Computed values

r²SCAN run on CuNiO2 in R-3m, no. 166 finished: density = 6.21 g/cc, E_compound − E_competing phases = 31 meV atom⁻¹, atomization energy per atom = 4.50 eV per atom, DOS at the Fermi level = 0.45 per eV per atom
r2SCAN+U run on RbAcV2O6 in P4/mmm, no. 123 finished: net magnetic moment μ = 0.0 μB/atom